First-principles data

non-defect Ga-O bond near the interface of a-InGa3Zn2O8 covered by a-Al2O3, 0.9 Å into the amorphous InGa3Zn2O8 from interface 2, total charge 0, reaction: Ga-O + H2O → Ga-OH + H-O | RPBE + transition-state theory with a kT/h prefactor (remark: one path at one site in one model; not checked against measurements) | log10(k_rev/s⁻¹) with zero-point energy correction at 125 °C 4.5 | log10(k_rev/s⁻¹) with zero-point energy correction at 400 °C 8.2
a C dangling bond (backed by three Si) near the interface of SiO2 on the polar faces of 4H-SiC, 0.8 Å into the 4H-SiC from interface 2, the C face, (000-1), of 4H-SiC against SiO2, total charge 0, reaction: C-H + H2O → C-OH + H2 | r2SCAN + transition-state theory with a kT/h prefactor (remark: one path at one site in one model; not checked against measurements) | log10(k_rev/s⁻¹) with zero-point energy correction at 125 °C -34.9 | log10(k_rev/s⁻¹) with zero-point energy correction at 400 °C -15.1
threefold-coordinated Ga atom with one dangling bond and three N neighbours, near the interface between Al2O3 and Al0.25Ga0.75N(0001), 0.9 Å into the Al0.25Ga0.75N from interface 1, the Ga face, (0001), of Al0.25Ga0.75N against Al2O3, total charge 0, reaction: Ga• + H2O → Ga-OH + H | r2SCAN+rVV10 + transition-state theory with a kT/h prefactor (remark: one path at one site in one model; the released atom ends up bonded, not free; not checked against measurements) | log10(k_rev/s⁻¹) with zero-point energy correction at 125 °C 6.6 | log10(k_rev/s⁻¹) with zero-point energy correction at 400 °C 9.4
O3≡Si• dangling bond near the SiO2/Si0.75Ge0.25(001) interface, with the Si0.75Ge0.25 pseudomorphically strained to Si, 3.6 Å into the amorphous SiO2 from interface 2, total charge 0, reaction: Si-F + H2O → Si-OH + HF | HISS + transition-state theory with a kT/h prefactor (remark: one path at one site in one model; the products have a lower arrangement; not checked against measurements) | log10(k_rev/s⁻¹) with zero-point energy correction at 125 °C 5.3 | log10(k_rev/s⁻¹) with zero-point energy correction at 400 °C 8.7
a Ga dangling bond (backed by two As and one O) near the interface of Al2O3 on cation-terminated In0.5Ga0.5As(001), 0.5 Å into the In0.5Ga0.5As from interface 2, the lower cation-terminated (001) face of In0.5Ga0.5As against Al2O3, total charge +1, reaction: Ga-H → bare Ga + H in a nearby bond | HSE06 + transition-state theory with a kT/h prefactor (remark: one path at one site in one model; the bonds that change differ from those named; an end point may not be fully relaxed; the products have a lower arrangement; not checked against measurements) | log10(k_rev/s⁻¹) with zero-point energy correction at 125 °C 10.1 | log10(k_rev/s⁻¹) with zero-point energy correction at 400 °C 11.5
V_O near the a-SiO2/a-InGaZnO4 interface, 6.3 Å into the amorphous InGaZnO4 from interface 2, total charge 0, reaction: the O vacancy + H2 → 2 H on its cations | HSE06 + transition-state theory with a kT/h prefactor (remark: one path at one site in one model; an end point may not be fully relaxed; more than one step, with one saddle converged; the products have a lower arrangement; not checked against measurements) | log10(k_rev/s⁻¹) with zero-point energy correction at 125 °C 3.4 | log10(k_rev/s⁻¹) with zero-point energy correction at 400 °C 7.5
N DB with two Si back bonds near the Si4O5N2/(001) Si interface, 4.6 Å into the amorphous Si4O5N2 from interface 2, total charge 0, reaction: N• + H2 → N-H + H | r2SCAN + transition-state theory with a kT/h prefactor (remark: one path at one site in one model; not checked against measurements) | log10(k_rev/s⁻¹) with zero-point energy correction at 125 °C 5.9 | log10(k_rev/s⁻¹) with zero-point energy correction at 400 °C 9.0
V_O near the a-HfO2/a-In3GaZn2O8 interface, 6.4 Å into the amorphous In3GaZn2O8 from interface 1, total charge +2, reaction: H in the O vacancy + H on a nearby anion → the vacancy + H2 | r2SCAN + transition-state theory with a kT/h prefactor (remark: one path at one site in one model; an end point may not be fully relaxed; not checked against measurements) | log10(k_rev/s⁻¹) with zero-point energy correction at 125 °C 4.3 | log10(k_rev/s⁻¹) with zero-point energy correction at 400 °C 8.1
N DB with two Si back bonds near the Si3N4/Al0.25Ga0.75N interfaces on the polar faces, 2.4 Å into the amorphous Si3N4 from interface 2, the N face, (000-1), of Al0.25Ga0.75N against Si3N4, total charge 0, reaction: N• + H2 → N-H + H | r2SCAN+rVV10 + transition-state theory with a kT/h prefactor (remark: one path at one site in one model; an end point may not be fully relaxed; the end differs between HSE06 and r2SCAN; not checked against measurements) | log10(k_rev/s⁻¹) with zero-point energy correction at 125 °C 4.1 | log10(k_rev/s⁻¹) with zero-point energy correction at 400 °C 8.0
V_O near the a-HfO2/a-In2O3 interface, 2.4 Å into the amorphous In2O3 from interface 1, total charge 0, reaction: the O vacancy + H2 → 2 H on its cations | r2SCAN+rVV10 + transition-state theory with a kT/h prefactor (remark: one path at one site in one model; a route with other bond changes is lower; may include a change elsewhere in the stack; not checked against measurements) | log10(k_rev/s⁻¹) with zero-point energy correction at 125 °C 1.2 | log10(k_rev/s⁻¹) with zero-point energy correction at 400 °C 6.2
SiO2 on (001)-oriented Si, Si dangling bond (backed by three Si, a model of the Pb1 centre) near the interface, 0.6 Å into the Si from interface 2, total charge 0, reaction: Si-H + H2O → Si-OH + H2 | HSE06 + transition-state theory with a kT/h prefactor (remark: one path at one site in one model; the products have a lower arrangement; not checked against measurements) | log10(k_rev/s⁻¹) with zero-point energy correction at 125 °C -5.9 | log10(k_rev/s⁻¹) with zero-point energy correction at 400 °C 2.0
unsaturated bond on a Si atom bonded to three N atoms, close to the interface of Si3N4 on the polar faces of GaN, 5.1 Å into the amorphous Si3N4 from interface 2, the N face, (000-1), of GaN against Si3N4, total charge 0, reaction: Si• + HF → Si-F + H | HISS + transition-state theory with a kT/h prefactor (remark: one path at one site in one model; a higher saddle may be missing; more than one step, with one saddle converged; not checked against measurements) | log10(k_rev/s⁻¹) with zero-point energy correction at 125 °C 3.1 | log10(k_rev/s⁻¹) with zero-point energy correction at 400 °C 7.4
unsaturated Si bond on an Si atom bonded to one Ge, one O and one Si near the interface of HfO2/SiO2 on Si0.75Ge0.25(001) with the in-plane lattice constant of Si, 0.6 Å into the Si0.75Ge0.25 from interface 1, the upper (001) face of Si0.75Ge0.25 against SiO2, total charge 0, reaction: Si• + H2S → Si-SH + H | HSE06 + transition-state theory with a kT/h prefactor (remark: one path at one site in one model; the released atom ends up bonded, not free; an end point may not be fully relaxed; more than one step, with one saddle converged; the path dips below its end; not checked against measurements) | log10(k_rev/s⁻¹) with zero-point energy correction at 125 °C 7.8 | log10(k_rev/s⁻¹) with zero-point energy correction at 400 °C 10.1
near-interface N dangling bond back-bonded to three Ga for SiO2 on polar GaN faces, 1.0 Å into the GaN from interface 2, the N face, (000-1), of GaN against SiO2, total charge 0, reaction: N• + H2 → N-H + H | RPBE + transition-state theory with a kT/h prefactor (remark: one path at one site in one model; the products have a lower arrangement; not checked against measurements) | log10(k_rev/s⁻¹) with zero-point energy correction at 125 °C 4.3 | log10(k_rev/s⁻¹) with zero-point energy correction at 400 °C 8.0
near-interface indium dangling bond (backed by two phosphorus atoms and one oxygen atom) in a stack of Al2O3 on indium-terminated InP(001), 0.4 Å into the InP from interface 2, the lower cation-terminated (001) face of InP against Al2O3, total charge 0, reaction: In• + H2O → In-OH + H | r2SCAN+rVV10 + transition-state theory with a kT/h prefactor (remark: one path at one site in one model; the released atom ends up bonded, not free; the products have a lower arrangement; not checked against measurements) | log10(k_rev/s⁻¹) with zero-point energy correction at 125 °C 9.5 | log10(k_rev/s⁻¹) with zero-point energy correction at 400 °C 11.1
dangling bond on a germanium atom with two Ge and one O nearest neighbors, in the vicinity of the GeO2/Ge(001) interface, 0.9 Å into the Ge from interface 1, total charge 0, reaction: Ge-H + H2O → Ge-OH + H2 | HSE06 + transition-state theory with a kT/h prefactor (remark: one path at one site in one model; an end point may not be fully relaxed; more than one step, with one saddle converged; the products have a lower arrangement; not checked against measurements) | log10(k_rev/s⁻¹) with zero-point energy correction at 125 °C 6.4 | log10(k_rev/s⁻¹) with zero-point energy correction at 400 °C 9.3
host O atom near the interface of a-HfO2 on a-InGaZn4O7, 6.6 Å into the amorphous InGaZn4O7 from interface 2, total charge +1, reaction: O-H → H on another O, sought towards the channel's middle | r2SCAN + transition-state theory with a kT/h prefactor (remark: one path at one site in one model; not checked against measurements) | log10(k_rev/s⁻¹) with zero-point energy correction at 125 °C 9.5 | log10(k_rev/s⁻¹) with zero-point energy correction at 400 °C 11.1
threefold-coordinated Si atom bonded to two Si and one O, close to the interface of HfO2/SiO2 on Si(001), 0.6 Å into the Si from interface 1, the upper (001) face of Si against SiO2, total charge 0, reaction: Si• + HF → Si-F + H | LC-ωPBE + transition-state theory with a kT/h prefactor (remark: one path at one site in one model; the released atom ends up bonded, not free; not checked against measurements) | log10(k_rev/s⁻¹) with zero-point energy correction at 125 °C -10.7 | log10(k_rev/s⁻¹) with zero-point energy correction at 400 °C -0.8
host O atom near the interface of a-HfO2 on a-InGaZnO4, 0.7 Å into the amorphous HfO2 from interface 2, total charge +1, reaction: O-H → H on another O, sought towards the channel's middle | HSE06 + transition-state theory with a kT/h prefactor (remark: one path at one site in one model; not checked against measurements) | log10(k_rev/s⁻¹) with zero-point energy correction at 125 °C 6.3 | log10(k_rev/s⁻¹) with zero-point energy correction at 400 °C 9.2